Simulation summary

rMS-RPBEl run on Co2GaGe2 (P-3m1), (0001) surface, 14.1 Å film finished: vacuum work function = 4.63 eV
WC run on chalcopyrite CdSiAs2 (I-42d), Ge substituting for As, 1 in 16 finished: calculated maximum gap around the Fermi energy = 0.320 eV, calculated energy gap between occupied and unoccupied states = 0.000 eV [expt.: undoped CdSiAs2 (chalcopyrite, I-42d): band gap = 1.6 eV (298 K)]
hybrid DFT (HSE06) run on Rh5Cu (C2/m, #12), (1 1 0)-oriented surface, t_film = 6.8 Å finished: density of electronic states g(E) within roughly 0.2 eV on either side of the Fermi level = 0.852 states/eV per atom
DFT (r2SCAN) run on Ru2CoCu4Al (R3m), Pb substituting for Al, 1 in 4 finished: density of electronic states g(E) within roughly 0.4 eV on either side of the Fermi level = 0.543 states/eV per atom, spin polarization around the Fermi energy = -8.05 %, total spin moment m_s of the cell = 13.97 μ_B, highest spin moment of any atom = 2.143 μ_B
HSE03 run on Sc5PtAu4 (P4/mmm, #123), (1 0 1)-oriented surface, t_film = 9.9 Å (remark: doubtful: it includes the strain energy of another functional's geometry) finished: surface energy per unit area = 1.51 J/m^2
DFT-PBEsol run on Mn8Co (I4/mmm, #139), (1 1 0)-oriented surface, t_film = 10.4 Å (remark: doubtful) finished: vacuum work function = 4.78 eV
DFT-PBEsol run on Mn4AuC2As (P-6m2, #187), (11-20)-oriented surface, t_film = 7.4 Å finished: density of electronic states g(E) within roughly 0.2 eV on either side of the Fermi level = 0.591 states/eV per atom, spin polarization around the Fermi energy = -28.82 %, highest spin moment of any atom = 2.609 μ_B
hybrid DFT (HSE06) run on MAX-phase V2GaC, Ru(V) defect, on 1 of 16 sublattice sites (remark: doubtful: it includes the strain energy of another functional's geometry) finished: substitution energy = 1.17 eV
DFT (r2SCAN) run on Ni6Co4CuAl (Imm2, #44) (remark: doubtful: it includes the strain energy of another functional's geometry) finished: mixing energy relative to Ni6Cu5Al and Ni6Co5Al in the Immm structure = 22.34 meV per atom
hybrid DFT (HSE06) run on Y2ScIn2 (P4/mbm, #127), (1 0 0)-oriented surface, t_film = 11.7 Å (remark: doubtful: it includes the strain energy of another functional's geometry) finished: surface energy per unit area = 1.42 J/m^2
PET-MAD-S 1.6 (machine-learned potential) run on YCu4Zn2 (I4/mmm, #139) finished: formation energy per atom = -0.24 eV atom⁻¹
hybrid DFT (HSE06) run on NbMo7 (P4/mmm, #123) finished: density of electronic states g(E) within roughly 0.4 eV on either side of the Fermi level = 0.396 states/eV per atom
DFT-PBEsol run on Fe7Ga3 (C2/m, #12), (1 0 0)-oriented surface, t_film = 12.7 Å finished: magnetization M = 1.56 μB per atom
r2SCAN+D3(BJ) run on SbAs3Te3 (Cm, #8) finished: density of electronic states g(E) within roughly 0.4 eV on either side of the Fermi level = 0.151 states/eV per atom
TM run on IrNiGe2 (Pmc21, #26), V(Ge)^{0} defect (next to 2 Ge, 2 Ir and 4 Ni), periodic cell with 32 atoms finished: density of electronic states g(E) within roughly 0.4 eV on either side of the Fermi level = 0.430 states/eV per atom
DFT (r2SCAN) run on Hf2N2Se (P63/mmc), (11-20) surface, 7.2 Å film finished: surface energy per unit area = 1.42 J/m^2
hybrid DFT (HSE06) run on Rb2SeBr4 (I4/mmm), Te substituting for Br, 1 in 16 finished: substitution energy = 1.60 eV
DFT (r2SCAN) run on PtSn4 (P4/nbm, #125), (1 0 0)-oriented surface, t_film = 9.7 Å finished: ⟨d_NN⟩ = 2.703 Å, extent of the slab's atomic coordinates along the surface normal = 8.867 Å, closest atom–atom distance = 2.681 Å
rev-vdW-DF2 run on Pd3AuSn6 (R-3m, #166), (11-20)-oriented surface, t_film = 8.8 Å (remark: doubtful) finished: density of electronic states g(E) within roughly 0.2 eV on either side of the Fermi level = 0.448 states/eV per atom
DFT-PBEsol run on Pd2NiTe4 (C2/m, #12), (0 1 0)-oriented surface, t_film = 10.2 Å finished: density of electronic states g(E) within roughly 0.2 eV on either side of the Fermi level = 0.594 states/eV per atom
MGGAC run on CuPN2 (I-42d), Rh substituting for P, 10% Rh finished: calculated maximum gap around the Fermi energy = 1.250 eV, calculated energy gap between occupied and unoccupied states = 0.507 eV
DFT (r2SCAN) run on SrZnCdGa2 (C2, #5) finished: lattice constant a = 6.232 Å, b = 11.26 Å, c-axis length = 4.427 Å, D_calc = 6.172 g/cm³, ⟨d_NN⟩ = 2.745 Å, mean separation ⟨d⟩ between cadmium and its 4 closest neighbors = 2.699 Å
r2SCAN+rVV10 run on W2SSeTe2 (P3m1, #156), V(W)^{0} defect (next to 3 S and 3 Se), 24-atom cell, chemical potentials of the pure elements finished: formation energy = 4.96 eV
DFT (LDA) run on V2WSiGe5 (P1) finished: density of electronic states g(E) within roughly 0.4 eV on either side of the Fermi level = 0.455 states/eV per atom
hybrid DFT (HSE06) run on famatinite-type Cu3SbSe4, Na(Sb) defect, on 1 of 4 sublattice sites (remark: doubtful: this method may have relaxed the cell to another structure than the given one) finished: substitution energy = 0.91 eV
r2SCAN+D3(BJ)-ATM+SOC run on LaHCl2 (R3m), sheet, 1 layer finished: cleavage energy E_cl = 0.17 J/m^2
DFT (r2SCAN) run on ScIn7N8 (C2/m, #12), As(N) defect (site 1 of 4), on 1 of 16 sublattice sites finished: lattice constant a = 21.83 Å, b = 3.341 Å, c-axis length = 5.769 Å, doped-site bond distance d_avg, averaged over the 6 nearest neighbours = 2.521 Å, relative change in volume per atom = 5.100 %
PET-OMAD-S+D3(BJ) (machine-learned potential) run on MgSe (Cm, #8) finished: atomic volume = 25.3 Å³ per atom
MS1 run on LaTiO3 (R-3c, #167), F(O) defect, on 1 of 18 sublattice sites (remark: doubtful: it includes the strain energy of another functional's geometry) finished: substitution energy = 1.54 eV
DFT (r2SCAN) run on Ti2Nb4Mo8AlAg (C2/m, #12) finished: atomic volume = 16.2 Å³ per atom
DFT (r2SCAN) run on Sc6ZnCd4Si (Amm2, #38) finished: density of electronic states g(E) within roughly 0.4 eV on either side of the Fermi level = 0.722 states/eV per atom, mixing energy relative to Sc6Zn5Si and Sc6Cd5Si in the Cmmm structure = 18.54 meV per atom
DFT-PBEsol run on Co4Pt3Pd2Ni (P4/mmm, #123), (1 1 0)-oriented surface, t_film = 7.5 Å finished: surface energy per unit area = 2.40 J/m^2